According to RPBE ΔSCF on r²SCAN+rVV10 geometries, a C atom (bonded to H, N and 2 C; one of 6 alike) of gaseous tris(N,N'-diisopropylformamidinato)indium (In(iPr-fmd)3) (isolated molecular species) (remark: its lab check passed, but lacked some of these elements) has a core-level C 1s binding energy (from the vacuum level, calibrated to one measured line) of 290.79 eV and a core-level C 1s binding-energy shift (relative to C bonded to 4 H in gaseous CH4) of -0.05 eV.

According to r²SCAN ΔSCF on r²SCAN+rVV10 geometries, a C atom (in C8H10O2Ru; bonded to 3 C and Ru; one of 2 alike) of the adsorbed product of the step Ru(dmbd)(CO)3 → Ru(dmbd)(CO)2* + CO (dmbd = 2,3-dimethylbutadiene) on Si3N4(0001) (β phase, NH2: 6.0 nm⁻², NH: 6.0 nm⁻²) (0.67 nm⁻² coverage) (remark: its lab check passed, but had no case like this; the product may have lower forms) has a core-level C 1s binding energy (from the vacuum level of the adsorbate-free surface, calibrated to one measured line) of 288.98 eV.

At the r²SCAN ΔSCF on r²SCAN+rVV10 geometries level, a C atom (bonded to N and 2 C; one of 2 alike) of intact adsorbed benzotriazole on Mo(110), with half a layer of O in threefold hollows (2×1) (coverage 0.89 per nm²) (remark: its lab check passed, but had no case like this) shows a core-level C 1s binding energy (from the Fermi level, calibrated to one measured line) of 285.64 eV.

According to RPBE ΔSCF on r²SCAN+rVV10 geometries, a C atom (in C14H17Ru; bonded to H, 2 C and Ru, and to Ir of the surface) of the adsorbed product of the step Ru(EtCp)2 → C14H17Ru* + H* (Ru(EtCp)2 dissociates at a C-H bond of an ethyl's CH3) on bare Ir(111) (coverage 0.98 per nm²) (remark: its lab check passed, but had no case like this; the product may have lower forms) has a core-level C 1s binding energy (from the Fermi level, calibrated to one measured line) of 284.55 eV.

According to HSE06 ΔSCF on r²SCAN+rVV10 geometries, a C atom (bonded to 3 H and O) of intact adsorbed MeOH on p(2×2) asymmetric-dimer phase of clean Si0.5Ge0.5(100) (0.82 nm⁻² coverage) (remark: one random arrangement of the alloy; less sure, as electrons probably drifted into a level that the hole pulls down) has a core-level C 1s binding energy (from the vacuum level of the adsorbate-free surface, calibrated to one measured line) of 292.14 eV.

At the HSE06 ΔSCF on r²SCAN+rVV10 geometries level, a C atom (bonded to 2 H, N and C) of intact adsorbed BuNH2 on surface-hydroxylated m-HfO2(-111) (2.3 OH_t and 2.3 OH_br per nm²) (0.76 nm⁻² coverage) (remark: its lab check passed, but had no case like this) shows a core-level C 1s binding energy (from the vacuum level of the adsorbate-free surface, calibrated to one measured line) of 291.10 eV.

According to HSE06 ΔSCF on r²SCAN+rVV10 geometries, a C atom (bonded to 3 H and N; one of 2 alike) of gaseous 2-dimethylaminoethanol (Hdmae) (isolated molecular species) has a core-level C 1s binding energy (from the vacuum level, calibrated to one measured line) of 291.50 eV and a core-level C 1s binding-energy shift (relative to C bonded to 4 H in gaseous CH4) of 0.66 eV.

At the r²SCAN ΔSCF on r²SCAN+rVV10 geometries level, a C atom (in C5MoO5; bonded to O and Mo; one of 3 alike) of reacted Mo(CO)6 (split into C5MoO5 (on W) and CO (on W)) on W(110) (clean surface) (0.88 nm⁻² coverage) (remark: its lab check passed, but had no case like this; other products may be lower) shows a core-level C 1s binding energy (from the Fermi level, calibrated to one measured line) of 285.87 eV.

At the r²SCAN ΔSCF on r²SCAN+rVV10 geometries level, a C atom (in C2H6Al; bonded to 3 H and Al, and to Al of the surface) of reacted AlMe2Cl (split into C2H6Al (on Al and O) and Cl (on Al)) on pristine surface of amorphous Al2O3 (0.90 nm⁻² coverage) (remark: its lab check passed, but had no case like this; one small patch, and a learned potential made the glass; other products may be lower) shows a core-level C 1s binding energy (from the vacuum level of the adsorbate-free surface, calibrated to one measured line) of 290.55 eV.

At the PBEsol ΔSCF on r²SCAN+rVV10 geometries level, a C atom (in C5H5; bonded to H and 2 C, and to Co of the surface; one of 5 alike) of reacted MgCp2 (split into C5H5Mg (on Co) and C5H5 (on Co)) on Co(0001) (clean surface) (1.19 nm⁻² coverage) (remark: its lab check passed, but had no case like this; other products may be lower) shows a core-level C 1s binding energy (from the Fermi level, calibrated to one measured line) of 284.09 eV.

According to HSE06 ΔSCF on r²SCAN+rVV10 geometries, a C atom (bonded to 4 Cl) of gaseous carbon tetrachloride (CCl4) (isolated molecule) has a core-level C 1s binding energy (from the vacuum level, calibrated to one measured line) of 296.78 eV and a core-level C 1s binding-energy shift (relative to C bonded to 4 H in gaseous CH4) of 5.94 eV.

At the HSE06 ΔSCF on r²SCAN+rVV10 geometries level, a C atom (bonded to H, 2 C and Zn; one of 2 alike) of gaseous diisopropylzinc (Zn(iPr)2) (isolated molecule) (remark: its lab check passed, but lacked some of these elements) shows a core-level C 1s binding energy (from the vacuum level, calibrated to one measured line) of 289.45 eV and a core-level C 1s binding-energy shift (relative to C bonded to 4 H in gaseous CH4) of -1.39 eV.

At the RPBE ΔSCF on r²SCAN+rVV10 geometries level, a C atom (bonded to H, 2 C and Mg, and to Ti of the surface) of intact adsorbed MgCp2 on bare C54-TiSi2(001) (coverage 0.64 per nm²) (remark: its lab check passed, but had no case like this; the thin slab distorts; the surface is metastable, as it has a lower form; partly dissociated, with a bond stretched by over 18%) shows a core-level C 1s binding energy (from the Fermi level, calibrated to one measured line) of 284.41 eV.

According to PBEsol ΔSCF on r²SCAN+rVV10 geometries, a C atom (bonded to H, N and C, and to Si of the surface; one of 2 alike) of intact adsorbed pyrrole on p(2×2) asymmetric-dimer reconstruction of clean Si(100) (0.85 nm⁻² coverage) has a core-level C 1s binding energy (from the vacuum level of the adsorbate-free surface, calibrated to one measured line) of 289.91 eV.

At the PBEsol ΔSCF on r²SCAN+rVV10 geometries level, a C atom (in CHO2; bonded to H and 2 O) of reacted HCOOH (split into CHO2 (on Zr) and H (on O)) on hydroxylated monoclinic ZrO2(-111), with 4.5 bridging OH per nm² (coverage 0.75 per nm²) (remark: its lab check passed, but had no case like this; other products may be lower; less sure, as electrons probably drifted into a level that the hole pulls down) shows a core-level C 1s binding energy (from the vacuum level of the adsorbate-free surface, calibrated to one measured line) of 293.35 eV.

At the r²SCAN ΔSCF on r²SCAN+rVV10 geometries level, a C atom (in a molecule with no bond to the surface; bonded to 3 H and Hf; C-Hf 2.24 Å) of intact adsorbed HfCp2Me2 on am-SiO2 with a surface OH concentration of 4.1 per nm² (0.69 nm⁻² coverage) (remark: its lab check passed, but had no case like this; one small patch, and a learned potential made the glass; the surface is metastable, as it has a lower form) shows a core-level C 1s binding energy (from the vacuum level of the adsorbate-free surface, calibrated to one measured line) of 287.95 eV.

According to r²SCAN ΔSCF on r²SCAN+rVV10 geometries, a C atom (in C5H14AlO; bonded to 3 H and Al; one of 2 alike) of reacted AlMe2(OiPr) (turned into C5H14AlO (with H from the slab, on O)) on TiN(111) with a mixed O/OH termination (O:OH = 2:1) filling all sites of the next N layer (1.08 nm⁻² coverage) (remark: its lab check passed, but had no case like this; an idealized termination; other products may be lower; the hole is probably overscreened in this small cell) has a core-level C 1s binding energy (from the Fermi level, calibrated to one measured line) of 284.51 eV.

At the RPBE ΔSCF on r²SCAN+rVV10 geometries level, a C atom (in a molecule with no bond to the surface; bonded to 3 H and C; one of 2 alike) of intact adsorbed Ru(EtCp)2 on bare NiAl (110) substrate (1.08 nm⁻² coverage) (remark: its lab check passed, but had no case like this; the hole is probably overscreened in this small cell) shows a core-level C 1s binding energy (from the Fermi level, calibrated to one measured line) of 284.63 eV.

According to r²SCAN ΔSCF on r²SCAN+rVV10 geometries, a C atom (bonded to 3 F and C; C-F 1.34 to 1.35 Å, C-C 1.52 Å) of intact adsorbed hexafluoroacetylacetone (enol) on Rh(111) (clean surface) (1.01 nm⁻² coverage) (remark: its lab check passed, but had no case like this) has a core-level C 1s binding energy (from the Fermi level, calibrated to one measured line) of 291.09 eV.

At the PBEsol ΔSCF on r²SCAN+rVV10 geometries level, a C atom (in C6H18HfN3; bonded to 3 H and N; one of 6 alike) of the adsorbed product of the step Hf(NMe2)4 → Hf(NMe2)3* + NMe2* on pristine (101) facet of anatase TiO2 (0.86 nm⁻² coverage) (remark: its lab check passed, but had no case like this; the product may have lower forms) shows a core-level C 1s binding energy (from the vacuum level of the adsorbate-free surface, calibrated to one measured line) of 290.67 eV.

According to PBEsol ΔSCF on r²SCAN+rVV10 geometries, a C atom (bonded to H and C; one of 2 alike) of gaseous acetylene (C2H2) (isolated molecule) has a core-level C 1s binding energy (from the vacuum level, calibrated to one measured line) of 291.47 eV and a core-level C 1s binding-energy shift (relative to C bonded to 4 H in gaseous CH4) of 0.63 eV.

According to HSE06 ΔSCF on r²SCAN+rVV10 geometries, a C atom (bonded to 2 H, C and In; one of 2 alike) of gaseous (bis(trimethylsilyl)amido)diethylindium (InEt2(hmds)) (isolated molecule) (remark: its lab check passed, but lacked some of these elements) has a core-level C 1s binding energy (from the vacuum level, calibrated to one measured line) of 289.50 eV and a core-level C 1s binding-energy shift (relative to C bonded to 4 H in gaseous CH4) of -1.34 eV.

At the PBEsol ΔSCF on r²SCAN geometries level, an added C atom (bonded to 3 Ti at 2.08 to 2.21 Å and 2 Hf at 2.12 to 2.24 Å; 1.4 Å outside the electrode's outer plane that the polarization points towards) at interstitial C (1.4 Å outside the electrode's outer plane that the polarization points towards) in a stack of TiN(111)/o-Hf0.5Zr0.5O2/TiN(111) capacitor with 5.6 excess O atoms/nm² (remark: atoms' shifts narrowly missed their lab check; one small model of the interface; the oxide has a head-to-head domain wall; includes a wider rearrangement of the stack; the oxide's binding energies are probably too high) shows a core-level C 1s binding energy (from the Fermi level, calibrated to one measured line) of 282.45 eV.

At the HSE06 ΔSCF on r²SCAN+rVV10 geometries level, a C atom (bonded to O and S) of gaseous carbonyl sulfide (COS) (isolated molecule) shows a core-level C 1s binding energy (from the vacuum level, calibrated to one measured line) of 295.68 eV and a core-level C 1s binding-energy shift (relative to C bonded to 4 H in gaseous CH4) of 4.84 eV.